[GGA-PBEsol] Sn2InAu9 [P-6m2]: energy of formation = 0.05 eV per atom
[PET-OMat-S (machine-learned potential)] InPd3NiGd [R3m]: energy of formation = -0.60 eV per atom
[HSE] HgZnCd4Se6 [P1]: energy of formation = -0.69 eV per atom
[TM] MoZr3Se6 [R-3] (remark: doubtful: it includes the strain energy of another functional's geometry): energy of formation = -1.17 eV per atom
[r²SCAN] Ti2HfAlN4 [P2/m]: energy of formation = -1.74 eV per atom
[r²SCAN] lead thiosilicate [Ama2]: energy of formation = -0.74 eV per atom
[r²SCAN] SnRb2Sb2 [Ibam]: energy of formation = -0.48 eV per atom
[GGA-PBEsol] GaInY2C2O2 [P3m1]: energy of formation = -1.29 eV per atom